Simulation summary

At the PET-OMat-S (machine-learned potential) level, AlGa2As3 [No. 156] shows an enthalpy of formation of -0.38 eV per atom.
At the r2SCAN meta-GGA level, the (010) facet of CoNiB2 [No. 38] (4.3 Å film) shows a DOS within ~0.2 eV of E_F of 0.596 states/eV per atom.